First-principles data

formula; symmetry; system; theory; lowest optical phonon at the zone centre (negative if imaginary) [cm⁻¹]; mean electronic relative permittivity; long-wavelength refractive index (mean over directions); birefringence (extraordinary less ordinary index); lab value
S1 Zn1; P63mc; at p = 5 GPa; DFT (r2SCAN); 20.09; 5.445; 2.333; 0.003; "S1 Zn1 (phase not stated) at ambient pressure: electronic permittivity 5.13 (single crystal, square of refractive index extrapolated to long wavelength, prism refraction), refractive index 2.37 (bulk value); S1 Zn1 (wurtzite, P63mc) at ambient pressure: size of the birefringence 0.02"